Computed values

When LaRu$_2$RhB$_2$ (lanthanum ruthenium rhodium boride) in Pmma is calculated with r2SCAN, with independent particles, the film's extinction coefficient k at 365 nm is 2.78 and the film's refractive index n at 365 nm is 3.08.